DFT results

Within r2SCAN+rVV10, Fe$_{3}$Cu (No. 194) (remark: doubtful) is found to have an average volume per atom of 12 Å3/atom.
Within WC, SrBaHfVO$_{6}$ (No. 216) (ISPIN = 1) is found to have an average volume per atom of 13 Å3/atom.
Eu$_{2}$Pd$_{2}$Al (No. 43) was studied in PET-OMat-S (machine-learned potential), where its bulk modulus K equals 58 GPa.
Within DFT (LDA), NpRh$_{2}$Ge$_{2}$ (No. 139) is found to have a net spin moment of 0.8 μB per atom.
Within DFT-r2SCAN, La2Fe2O3S2 (I4/mmm) (+1.2% uniaxial strain along [110]) is found to have a net spin moment of 0.9 μB per atom.
Within SG4, Zr2W3TiC6 (P4mm) is found to have a density of states within about 0.4 eV of the Fermi energy of 0.374 states/eV per atom.
CS$_{14}$ (No. 166) (external pressure of 1.5 GPa) was studied in rVV10, where its m$_{e}$* equals 0.46 m_e.
CoNiCu$_{3}$ (No. 44) was studied in EAM (force field), where its Hill-averaged shear modulus G$_{H}$ equals 62.80 GPa, its E$_{VRH}$ equals 162.5 GPa, its ν$_{H}$ equals 0.294, its v$_{L}$ (polycrystal) equals 4.915 km/s, its transverse elastic wave velocity in the polycrystal equals 2.656 km/s and its Debye temperature Θ$_{D}$ from the average sound velocity equals 391.0 K.